| Compound | Symmetry | Case | Method | Result |
|---|---|---|---|---|
| LuYAsSb | R3m, rhombohedral | in the unit cell of LaYAsSb | MACE-MPA-0 (machine-learned potential) | arithmetic mean of the Voigt and Reuss shear moduli 31.75 GPa; isotropic Young's modulus in the Voigt–Reuss–Hill (VRH) scheme 75.76 GPa; C11 79.13 GPa; C12 19.67 GPa; C13 22.38 GPa; C33 83.66 GPa |
| AgPbSeF | P4/nmm, tetragonal | biaxial ε$_∥$ = +1%, (001) plane | r2SCAN+rVV10 | hole eff. mass (directional harmonic avg.) 0.610 m_0 |